Computed values

ZrHf$_2$Ta$_2$N$_5$ (zirconium hafnium tantalum nitride) (space group Imm2) / PBE / DOS within ~0.4 eV of E$_F$: 0.370 states/eV per atom
NaLaNi$_4$Si$_2$ (sodium lanthanum nickel silicide) (space group P$\bar{6}$m2), neutral Na self-interstitial, relative to the pure elements, supercell of 32 atoms / LDA (remark: doubtful: it includes the strain energy of another functional's geometry) / formation energy: -0.2 eV
rock-salt baria (001), 14.0 Å thick / rev-vdW-DF2 (remark: doubtful: it includes the strain energy of another functional's geometry) / specific surface energy: 0.5 J m⁻²
Pt-Co-Ni-Al compound PtCo$_2$NiAl$_4$ (space group P4/mmm) / MACE-MPA-0 (machine-learned potential) / mean atomic volume: 12 Å3/atom
ordered Ge$_{0.25}$Si$_{0.75}$ (space group Pm) / HSE06@PBE / computed widest DOS gap near the Fermi level E$_F$: 1.049 eV / computed HOMO-LUMO energy gap ΔE$_{HL}$: 1.049 eV
ordered Ta$_{0.5}$Nb$_{0.5}$S$_2$ (space group P2/m) / LDA / DOS within ~0.4 eV of E$_F$: 0.506 states/eV per atom
magnesium metavanadate (110) (space group C2/m), 6.5 Å thick / LDA / ionization potential: 7.7 eV
LaBC (space group I4mm), Ba substituting for La, 1 in 8 / LAK (remark: doubtful: it includes the strain energy of another functional's geometry) / ΔE$_{sub}$: 2.3 eV
Ta (space group Im-3m), (001) surface, 8.3 Å film / EAM (force field) / specific surface energy: 2.0 J m⁻² [experiment: Ta (bcc, Im-3m): mean surface energy = 2.9 J/m² (value for 0 K)]
SnSSe (space group P3m1), neutral O interstitial defect, 24 atoms/cell / PBE+D3(BJ) / largest atomic shift in the host crystal: 0.594 Å
ordered MoSe$_{1.5}$Te$_{0.5}$ (space group P3m1), Se-site Cl (site 1 of 6), 5.56% Cl doping / PBE (remark: doubtful) / total spin moment per cell: 0.243 Bohr magnetons / largest local spin magnetic moment μ$_{spin}$: 0.066 Bohr magnetons
B$_4$P$_3$N (space group P$\bar{4}$3m) / PBE / lattice constant a: 4.339 Å